Simulation summary

tetragonal Ti<sub>4</sub>Fe (I4/m, no. 87) was studied in DFT (r2SCAN), where its bulk modulus equals 115 GPa.
Within DFT (r2SCAN), Sc2NiAl8 (P4/mmm) is found to have a bulk modulus of 101 GPa.
orthorhombic K<sub>2</sub>MgSe<sub>2</sub> (Ibam, no. 72) was studied in r²SCAN+rVV10, where its bulk modulus equals 25 GPa.
RbMgCl3 (P63/mmc) was studied in r²SCAN+rVV10, where its bulk modulus equals 29 GPa.
MnRh3 (Pm-3m) was studied in r²SCAN+rVV10, where its bulk modulus equals 230 GPa.
Within r²SCAN+rVV10, Bi3InTe4 (R-3m) is found to have a bulk modulus of 34 GPa.
tetragonal Y<sub>2</sub>SnSe (I4<sub>1</sub>/amd, no. 141) was studied in r²SCAN+rVV10, where its bulk modulus equals 68 GPa.
Within DFT (r2SCAN), Cr2Rh3 (I4/mmm) is found to have a bulk modulus of 201 GPa.
CoMoSeO6 (P21) was studied in r²SCAN+U+rVV10, where its bulk modulus equals 57 GPa.
Within DFT (r2SCAN), orthorhombic Y<sub>3</sub>AlSe<sub>6</sub> (Cmc2<sub>1</sub>, no. 36) is found to have a bulk modulus of 58 GPa.
Within r²SCAN+rVV10, monoclinic YCu<sub>2</sub>Te<sub>3</sub> (C2/m, no. 12) is found to have a bulk modulus of 48 GPa.
C14 ScFe<sub>2</sub> was studied in DFT (r2SCAN), where its bulk modulus equals 111 GPa.